Calculated properties

GGA-PBEsol predicts that KAsZr2O6 in Amm2 (at 6 gigapascals) has an orientationally averaged effective hole mass (harmonic average) of 1.791 mₑ.
r2SCAN+rVV10 predicts that Cs2CrF4 in I4/mmm (remark: not the ground state; doubtful) has an orientationally averaged effective hole mass (harmonic average) of 4.167 mₑ.
r²SCAN gives Fr3YLu2S6 in C2/m an orientationally averaged effective hole mass (harmonic average) of 0.592 mₑ.
GGA-PBEsol gives MgGa2HfO6 in R3 (remark: doubtful) an orientationally averaged effective hole mass (harmonic average) of 2.287 mₑ.
GGA-PBEsol predicts that LiMnPO5 in P-1 (remark: doubtful) has an orientationally averaged effective hole mass (harmonic average) of 1.783 mₑ.
GGA-PBEsol gives Sr2LuBiO6 in C2/m (remark: doubtful) an orientationally averaged effective hole mass (harmonic average) of 1.315 mₑ.
r²SCAN predicts that ordered Mg0.5Zn0.5S0.5Se0.5 in R3m has an orientationally averaged effective hole mass (harmonic average) of 0.463 mₑ.
rev-vdW-DF2 predicts that ordered Ga0.75Al0.25Te0.25Se0.75 in P3m1 (at 1 gigapascals) has an orientationally averaged effective hole mass (harmonic average) of 0.154 mₑ.
r²SCAN gives Rb2TaSBr5 in I4mm (remark: doubtful) an orientationally averaged effective hole mass (harmonic average) of 1.302 mₑ.
r2SCAN+D3(BJ) predicts that C4Br6 in R-3m (at 4.5 gigapascals) has an orientationally averaged effective hole mass (harmonic average) of 0.912 mₑ.
GGA-PBEsol predicts that RbNaZnSe2 in C2/c (at the lattice parameters of RbNaZnS2) has an orientationally averaged effective hole mass (harmonic average) of 0.559 mₑ.
r2SCAN+D3(BJ)-ATM gives Si2HCl5 in P2_1/c (at 1.5 gigapascals) an orientationally averaged effective hole mass (harmonic average) of 2.374 mₑ.